rock-salt TiC [Fm-3m, no. 225], under uniaxial strain of +2% in the [111] direction by GFN1-xTB (tight binding) => energy relative to the unstrained cell 4.367 meV/atom, uniaxial stress, positive in tension 6.997 GPa
tetragonal AgInS2, (001)-plane biaxial strain: -4.5%, cell clamped out of plane by PET-OMat-S (machine-learned potential) => energy relative to the unstrained cell 40.04 meV/atom, mean in-plane stress, positive in tension -6.284 GPa
YHOSe [P21/m, no. 11], (001)-plane biaxial strain: -4.5%, cell clamped out of plane by DFT (PBEsol) => energy relative to the unstrained cell 39.59 meV/atom, mean in-plane stress, positive in tension -9.569 GPa
SrAsH [P21/m, no. 11], biaxially strained by -0.8% in the (010) plane by DFT (PBEsol) => energy relative to the unstrained cell 0.656 meV/atom, mean in-plane stress, positive in tension -0.577 GPa
BiSbSeTe2 [P2/m, no. 10], under uniaxial strain of +1.5% in the [010] direction, other dimensions fixed by PET-OMAD-S+D3(BJ) (machine-learned potential) => energy relative to the unstrained cell 1.482 meV/atom, uniaxial stress, positive in tension 1.067 GPa
Pb2Cd2S3Se [R-3m, no. 166], strained +3.6% in shear between [1-100] and [0001] by DFT (LDA) => energy relative to the unstrained cell 3.698 meV/atom, shear stress 1.449 GPa
CsK3AuCl3 [Pm-3m, no. 221], (111)-plane biaxial strain: +3%, cell clamped out of plane by DFT (LDA) => energy relative to the unstrained cell 6.822 meV/atom, mean in-plane stress, positive in tension 1.138 GPa
SrCaY2Au4Zn4 [C2/m], -2.4% biaxial strain in the (001) plane by DFT (PBEsol) => energy relative to the unstrained cell 7.725 meV/atom, mean in-plane stress, positive in tension -2.416 GPa
Cd2Fe3Si [R-3m, no. 166], biaxially strained by +2.4% in the (0001) plane by HSE12s (remark: doubtful) => energy relative to the unstrained cell 10.90 meV/atom
InAl2N3 [P3m1, no. 156], biaxially strained by +2.25% in the (10-10) plane by DFT (PBEsol) => energy relative to the unstrained cell 12.59 meV/atom, mean in-plane stress, positive in tension 7.291 GPa
TiAuGa [F-43m], -3.6% biaxial strain in the (001) plane, other dimensions held by DFT (r2SCAN) => energy relative to the unstrained cell 48.34 meV/atom, mean in-plane stress, positive in tension -12.34 GPa
KInO2 [P63/mmc, no. 194], biaxially strained by -1% in the (11-20) plane by DFT (LDA) => energy relative to the unstrained cell 1.798 meV/atom, mean in-plane stress, positive in tension -2.094 GPa